Computed values

crystal & space group & system & method & remark & result \\
\hline
anatase TiO$_{2}$ & I4$_{1}$/amd, #141 & copper substituting for titanium, total spin moment of 4 μB in the +1 charge state and 3 μB in the 0 charge state & HISS & the same atoms are lower as another defect; such values missed their lab check & vertical transition energy for radiative electron capture, initial charge state +1 1.92 eV \\
the aqueous oxidation of the Si-H bond of SiH(GeH3)2-H (a cluster model of SiGe) by H2O2 with F⁻ & - & 3 further explicit waters, etchant at 1 mol/L, its parts already together, multistep oxidation & r2SCAN-D4/SMD//B3LYP-D4 & this method missed its lab check; the change with temperature is unreliable & base-10 logarithm of the per-bond Eyring rate in s⁻¹ at 80 °C and a pre-associated etchant concentration of 1 mol L⁻¹ -0.4 \\
non-crystalline Ga-Zn oxide of metal composition Ga:Zn = 1:2 & - & O atom (neighbours Ga at 1.81 Å (which has 4 O), Zn at 1.93 Å (4 O), Ga at 2.21 Å (5 O); 2.85 Å from the defect) at interstitial H (charge -1; as H on metal; nearest metals Zn at 1.6 Å, Zn at 1.7 Å, Ga at 2.7 Å, Zn at 3.0 Å and Ga at 3.5 Å) & LAK ΔSCF on r2SCAN geometries & not checked against measurements; a learned potential made the glass; usually not the lowest form at this charge; includes a lasting rearrangement of the glass; without the cell's charged background, about 0.2 eV higher per unit of positive charge & O 1s XPS binding energy shift vs. the mean over O atoms in the defect-free film -0.87 eV \\
the aqueous cleavage of the Si-Si bond of Si(SiH3)(OH)2-SiH3 (a cluster model of silicon) by HF & - & 4 further explicit waters, etchant at 1 mol/L, an alternative to the lowest path found, associative path & PBE0-D3(BJ)/SMD//B3LYP-D4 & this method missed its lab check & Δ‡G at 25 °C (greatest increase from the reactants or any preceding local minimum) 74.2 kJ mol⁻¹ \\
4H-SiC & - & complex formed by vanadium substituting for silicon and fluorine substituting for carbon, 4H polytype, charge +3, spin 1/2, on the quasi-cubic site of C and the quasi-cubic site of Si, about C1 symmetry, nucleus: Si with 4 C at 1.86 to 1.90 Å, 3.23 Å from the atom with the most spin & DFT-HSE06 & - & spin-up minus spin-down electron count in the atom's Voronoi cell 0.004 electrons; PAW-sphere s spin population of the atom 0.001 electrons; site-projected net spin of p character (PAW sphere) 0.001 electrons \\
product complex of the gas-phase abstraction Mo((CH3)3CN)2Cl2 + SiH3 → Mo((CH3)3CN)2Cl + SiH3Cl & - & doublet spin state & ωB97X-D3(BJ) & - & d(Mo–Cl) for the bond broken by the reaction 2.61 Å; Mayer bond order of the Mo–Cl bond broken in the reaction 0.34; silicon–chlorine distance for the bond that the reaction forms 2.12 Å; bond order (Mayer) of the Si–Cl bond formed on going from reactants to products 0.90 \\
hydroxylated bixbyite In2O3(111), with 3.4 bridging OH per nm² & - & reaction O-H* + SnMe(NMe2)3 → O-SnMe(NMe2)2* + HNMe2 (first ligand exchange), 1.78 nm² cell & RPBE//r2SCAN+rVV10 & r2SCAN+rVV10 missed its lab check on barriers; a barrierless path may exist; the saddle may be that of another motion & E$_{a}$ from an intermediate 0.19 eV; transition-state energy relative to the separated reactants 1.35 eV; activation energy of the reverse reaction starting from the adsorbed products 0.52 eV \\
non-crystalline Ga-Zn oxide of metal composition Ga:Zn = 1:5 & - & Zn atom (bonded to 4 O at 1.88 to 2.05 Å), quenched, defect-free, sample ID 6 & HSE06 on r2SCAN geometries & such values missed their lab check; a learned potential made the glass & ⁶⁷Zn quadrupole coupling constant (C_Q) 21.4 MHz \\